DFT results

DFT-PBEsol run on Co5AlCu in I4mm, on the lattice of Co5NiCu finished: electronic DOS in a window of about ±0.2 eV centered on the Fermi energy = 1.072 states/eV per atom, spin polarization ratio near the Fermi energy = -56.68 %, largest single-site spin moment (m_max) = 1.607 μB
DFT (r2SCAN) run on trigonal Zn6N in P-31m finished: electronic DOS in a window of about ±0.2 eV centered on the Fermi energy = 0.289 states/eV per atom
MS-B86bl run on tetragonal Ti4O5 in I4/m, +1% isotropic strain within the (100) plane finished: electronic DOS in a window of about ±0.2 eV centered on the Fermi energy = 0.436 states/eV per atom, strain-induced change in total energy = 1.069 meV atom⁻¹, average in-plane stress (tensile positive) = 3.291 GPa
r2SCAN+SOC run on tetragonal Al5Cu2Ni2Rh in P4mm, under biaxial strain of +1% in the (001) plane, other dimensions fixed finished: electronic DOS in a window of about ±0.2 eV centered on the Fermi energy = 0.348 states/eV per atom, strain-induced change in total energy = 2.755 meV atom⁻¹, average in-plane stress (tensile positive) = 3.379 GPa
DFT (LDA) run on AuAg2In2 in I4mm (remark: doubtful: the k-mesh, or the interpolation on it, may be too coarse) finished: electronic DOS in a window of about ±0.2 eV centered on the Fermi energy = 0.267 states/eV per atom
DFT (LDA) run on orthorhombic MnB in Cmcm, under biaxial strain of +1.6% in the (010) plane, other dimensions fixed finished: electronic DOS in a window of about ±0.2 eV centered on the Fermi energy = 0.450 states/eV per atom, mean Fermi velocity ⟨v_F⟩ = 3.006 10⁵ m/s, spin polarization ratio near the Fermi energy = 3.09 %
TPSS run on tetragonal CSi7 in P-4m2, uniaxially strained by +3% along [110] finished: electronic DOS in a window of about ±0.2 eV centered on the Fermi energy = 0.037 states/eV per atom
SOGGA run on MnNi5Ga4 in P4/mmm, at 5 GPa finished: electronic DOS in a window of about ±0.2 eV centered on the Fermi energy = 0.513 states/eV per atom, spin polarization ratio near the Fermi energy = -8.24 %, largest single-site spin moment (m_max) = 3.323 μB
DFT-PBEsol run on orthorhombic ordered Hf1.5Ti0.5N in Amm2, -0.5% isotropic strain within the (001) plane finished: electronic DOS in a window of about ±0.2 eV centered on the Fermi energy = 0.436 states/eV per atom, strain-induced change in total energy = 1.140 meV atom⁻¹, average in-plane stress (tensile positive) = -2.466 GPa
MS1 run on tetragonal Co4Ag in I4/m, +3% isotropic strain within the (001) plane finished: electronic DOS in a window of about ±0.2 eV centered on the Fermi energy = 0.704 states/eV per atom, spin polarization ratio near the Fermi energy = -58.46 %, largest single-site spin moment (m_max) = 1.839 μB
LAK run on tetragonal Al8Au in I4/mmm finished: electronic DOS in a window of about ±0.2 eV centered on the Fermi energy = 0.300 states/eV per atom
DFT-PBEsol run on β1-AlCu3 in Fm-3m, uniaxially strained by +1% along [111], zero transverse strain finished: electronic DOS in a window of about ±0.2 eV centered on the Fermi energy = 0.268 states/eV per atom, mean Fermi velocity ⟨v_F⟩ = 11.75 10⁵ m/s, strain-induced change in total energy = 1.024 meV atom⁻¹, uniaxial tensile stress (negative in compression) = 2.899 GPa
DFT-PBEsol run on hexagonal SnTi3, uniaxially strained by -0.75% along [0001] (remark: doubtful: the average over energy may be far from the value at the Fermi level itself, and can even change the other way) finished: electronic DOS in a window of about ±0.2 eV centered on the Fermi energy = 1.062 states/eV per atom
DFT (r2SCAN) run on trigonal Cu7Co2 in P-31m finished: electronic DOS in a window of about ±0.2 eV centered on the Fermi energy = 0.410 states/eV per atom, spin polarization ratio near the Fermi energy = -30.59 %, largest single-site spin moment (m_max) = 1.845 μB
vdW-DF2 run on tetragonal HfZr3CN3 in P4/mmm finished: electronic DOS in a window of about ±0.2 eV centered on the Fermi energy = 0.330 states/eV per atom
BLYP run on tetragonal YGe2 in I4_1/amd, +2% isotropic strain within the (001) plane finished: electronic DOS in a window of about ±0.2 eV centered on the Fermi energy = 0.344 states/eV per atom